- TiMgO3 in R-3, lattice parameters set to MgSnO3 values: DFT (PBE) mean clamped-ion dielectric constant 4.752, long-wavelength index of refraction (isotropic average) 2.180, birefringence (ne − no) -0.322; vs expt.: unstrained TiMgO3 (geikielite (hexagonal), R-3): refractive index = 2.19 (mean index)
- ordered Ga0.5Al0.5As in P3m1: DFT (PBEsol) (remark: doubtful) mean clamped-ion dielectric constant 11.50, long-wavelength index of refraction (isotropic average) 3.392
- ordered Cd0.75Zn0.25Te in P-43m: DFT (PBE) (remark: doubtful) mean clamped-ion dielectric constant 9.793, long-wavelength index of refraction (isotropic average) 3.129
- ZrS2 in P42/nmc: DFT (PBE) (remark: doubtful) mean clamped-ion dielectric constant 14.12, long-wavelength index of refraction (isotropic average) 3.758; vs expt.: ZrS2 (CdI2 type, P-3m1): electronic permittivity = 9.23 (in the basal plane, 298 K, infrared reflectance); ZrS2 (P-3m1): refractive index = 1.74 (along c)